Computed values

[r2SCAN+rVV10] triclinic AuTaSbS₅ in P1̄: crystal density = 5.18 g/cc, energy relative to the most stable decomposition products = 140 meV atom⁻¹, E_coh = 4.24 eV/atom
[r2SCAN+rVV10] orthorhombic CrHfO₅ in C222₁: crystal density = 5.91 g/cc, energy relative to the most stable decomposition products = 19 meV atom⁻¹, E_coh = 6.13 eV/atom
[r2SCAN+U] triclinic CuNi₉O₁₀ in P1̄: crystal density = 6.80 g/cc, energy relative to the most stable decomposition products = 20 meV atom⁻¹
[r²SCAN] BaInAlSi in Pmn21: crystal density = 4.65 g/cc, energy relative to the most stable decomposition products = 43 meV atom⁻¹, E_coh = 3.61 eV/atom, D(EF) = 0.16 per eV per atom
[r2SCAN+rVV10] tetragonal MgTe (magnesium telluride) in I4₁md: crystal density = 2.90 g/cc, energy relative to the most stable decomposition products = 411 meV atom⁻¹, E_coh = 2.78 eV/atom [expt.: MgTe (phase not stated): cohesive energy 571 kJ/mol (heats of formation); MgTe (wurtzite, P63mc): density 3.85 g/cm³]
[r²SCAN] BaAl2Ge in Cmcm: crystal density = 4.37 g/cc, energy relative to the most stable decomposition products = 51 meV atom⁻¹, E_coh = 3.68 eV/atom, D(EF) = 0.30 per eV per atom
[r²SCAN] monoclinic MgVO₂ in P2/c: crystal density = 4.67 g/cc, energy relative to the most stable decomposition products = 20 meV atom⁻¹, E_coh = 5.61 eV/atom
[r²SCAN] pyrochlore Lu2V2O7 in Fd-3m: crystal density = 7.72 g/cc, energy relative to the most stable decomposition products = 45 meV atom⁻¹, E_coh = 6.66 eV/atom, D(EF) = 0.05 per eV per atom
[r²SCAN] triclinic Cu₅Si₃ in P1, spin-unpolarized: crystal density = 6.51 g/cc, E_coh = 4.09 eV/atom, D(EF) = 0.207 per eV per atom
[r2SCAN+rVV10] monoclinic BiSc₃Te₆ in Cm: crystal density = 5.79 g/cc, energy relative to the most stable decomposition products = 20 meV atom⁻¹, E_coh = 4.15 eV/atom
[r²SCAN] CuHfO3 in P63/mmc: crystal density = 7.41 g/cc, energy relative to the most stable decomposition products = 319 meV atom⁻¹, E_coh = 6.03 eV/atom, D(EF) = 0.32 per eV per atom
[r²SCAN] orthorhombic FeAl₂Ge in Amm2: crystal density = 4.92 g/cc, energy relative to the most stable decomposition products = 149 meV atom⁻¹, E_coh = 3.97 eV/atom, D(EF) = 0.35 per eV per atom
[r²SCAN] hexagonal HfNbMn₃Ga in P6₃mc: crystal density = 9.06 g/cc, energy relative to the most stable decomposition products = 9 meV atom⁻¹, E_coh = 4.47 eV/atom, D(EF) = 0.61 per eV per atom
[r²SCAN] tetragonal Nd₂Zr₃N₃ in P4/mmm: crystal density = 6.92 g/cc, energy relative to the most stable decomposition products = 317 meV atom⁻¹, D(EF) = 0.56 per eV per atom
[r²SCAN] tetragonal YbScAlSi₂ in P4₂/mnm: crystal density = 5.39 g/cc, energy relative to the most stable decomposition products = 1 meV atom⁻¹, E_coh = 4.49 eV/atom, D(EF) = 0.45 per eV per atom
[r²SCAN] orthorhombic Al₃B₂ in Pmmm, spin-unpolarized: crystal density = 3.01 g/cc, E_coh = 4.54 eV/atom, D(EF) = 0.23 per eV per atom
[r²SCAN] tetragonal Mg₄Si in P4/nmm: crystal density = 1.89 g/cc, energy relative to the most stable decomposition products = 79 meV atom⁻¹, E_coh = 2.35 eV/atom, D(EF) = 0.29 per eV per atom
[r²SCAN] orthorhombic Mo₄Fe₄GeSi₃ in Pmn2₁: crystal density = 7.97 g/cc, energy relative to the most stable decomposition products = 57 meV atom⁻¹, E_coh = 5.15 eV/atom, D(EF) = 0.68 per eV per atom
[r2SCAN+U] AgFe4F14 in P21/c: crystal density = 4.23 g/cc, energy relative to the most stable decomposition products = 49 meV atom⁻¹
[r2SCAN+rVV10] LaScC2 in I-4: crystal density = 5.14 g/cc, energy relative to the most stable decomposition products = 248 meV atom⁻¹, E_coh = 6.18 eV/atom, D(EF) = 0.14 per eV per atom
[r2SCAN+rVV10] V2MoSe6 in P-3m1: crystal density = 6.03 g/cc, energy relative to the most stable decomposition products = 4 meV atom⁻¹, E_coh = 4.38 eV/atom
[r²SCAN] orthorhombic CdHf₂O₅ in Cmcm: crystal density = 7.95 g/cc, energy relative to the most stable decomposition products = 51 meV atom⁻¹, E_coh = 6.61 eV/atom
[r2SCAN+rVV10] monoclinic Mn₂VS₃ in Cm: crystal density = 3.74 g/cc, energy relative to the most stable decomposition products = 104 meV atom⁻¹, E_coh = 4.59 eV/atom
[r2SCAN+rVV10] Cu2Pd3Te4 in P-3m1: crystal density = 8.55 g/cc, energy relative to the most stable decomposition products = 63 meV atom⁻¹, E_coh = 3.73 eV/atom, D(EF) = 0.49 per eV per atom
[r²SCAN] SrCu3 in Cmcm: crystal density = 6.04 g/cc, E_coh = 3.35 eV/atom, D(EF) = 0.363 per eV per atom
[r²SCAN] Ta7Si in P4/mmm: crystal density = 15.40 g/cc, energy relative to the most stable decomposition products = 29 meV atom⁻¹, E_coh = 7.76 eV/atom, D(EF) = 0.81 per eV per atom
[r²SCAN] Cu2Zn3O4 in P1: crystal density = 5.81 g/cc, energy relative to the most stable decomposition products = 59 meV atom⁻¹, E_coh = 3.82 eV/atom, D(EF) = 0.03 per eV per atom
[r²SCAN] monoclinic BaZrWN₄ in P2₁: crystal density = 6.68 g/cc, energy relative to the most stable decomposition products = 38 meV atom⁻¹, E_coh = 6.13 eV/atom
[r2SCAN+rVV10] monoclinic RuWO₆ in P2₁: crystal density = 6.43 g/cc, energy relative to the most stable decomposition products = 80 meV atom⁻¹, E_coh = 5.58 eV/atom, D(EF) = 0.17 per eV per atom
[r²SCAN] rhombohedral BaGa₂TiO₆ in R3̄m: crystal density = 5.87 g/cc, energy relative to the most stable decomposition products = 38 meV atom⁻¹, E_coh = 5.65 eV/atom
[r2SCAN+rVV10] orthorhombic Zn₃SnO₅ in Pmn2₁: crystal density = 6.19 g/cc, energy relative to the most stable decomposition products = 13 meV atom⁻¹, E_coh = 4.28 eV/atom
[r²SCAN] Fe4GeO8 in R3m: crystal density = 5.03 g/cc, energy relative to the most stable decomposition products = 100 meV atom⁻¹, E_coh = 5.10 eV/atom